Calculated properties

monoclinic PbGeSTe in Cm by TASK -> me* 0.23 m_e
trigonal PtSn2S5Se in P3m1 by BEEF-vdW (remark: doubtful: it relaxed to a cell whose proportions differ from the given one's by over 8%) -> me* 0.60 m_e
tetragonal NaBaAgGeSe4 in I-4 by r2SCAN+rVV10 -> me* 0.61 m_e
MgGa4P4S in R3m by DFT-LDA -> me* 0.15 m_e
monoclinic CsRbLi2BrCl3 in Cm by DFT (PBEsol) -> me* 0.42 m_e
MgTl2ZnF6 in Fm-3m by AM05+U -> me* 0.44 m_e
monoclinic YAlSi2O7 in C2 by DFT (PBEsol) -> me* 0.48 m_e
Bi3SbTe4I4 in P3m1 by HSE06+D3(BJ) -> me* 0.37 m_e
trigonal ZrSn2S2Se4 in P3m1 by r2SCAN+D3(BJ) -> me* 0.49 m_e
monoclinic Ba4Tl3InBi4 in Cm by DFT (PBEsol) (remark: doubtful) -> me* 0.24 m_e
monoclinic Rb2KTlCl4 in P2/m by DFT-LDA -> me* 0.59 m_e
trigonal Sr2GeSe3 in P-3m1 by DFT (PBEsol) -> me* 0.25 m_e
Bi2Sc2STe5 in R3m by r2SCAN+rVV10 -> me* 0.59 m_e
orthorhombic ZnGa2O4 in Cmcm by HISS -> me* 0.28 m_e
NaCd2ScSe3S in Cm by DFT (PBEsol) -> me* 0.29 m_e
AgCuCdSiSe4 in I-4 by r2SCAN meta-GGA -> me* 0.10 m_e